Computed values

[r²SCAN] NaInS2 [P-3m1, no. 164]: static dielectric constant ε_0 = 13.1
[PET-OMat-S (machine-learned potential)] ordered Mg0.75Zn0.25O [P-6m2, no. 187], biaxial ε_∥ = +0.75%, (0001) plane: cell volume per atom = 11.6 Å³ per atom
[r²SCAN] Ag2AuTlTiS4 [P-42m, no. 111] (remark: without LO-TO splitting): highest-frequency Γ mode without LO–TO splitting = 391 cm⁻¹
[r²SCAN] Cs2PbBrI3 [Immm, no. 71]: cell volume per atom = 51.7 Å³ per atom